{"compound": "monoclinic K₄NiPdTe₄", "space_group": "C2/m", "method": "r2SCAN", "aggregate shear-wave velocity VS [km/s]": 1.565, "elastic-constant Debye temperature TD [K]": 164.1}
{"compound": "Bi2SeS3", "space_group": "Cm", "method": "rev-vdW-DF2", "formation energy from the elements [eV/atom]": -0.39}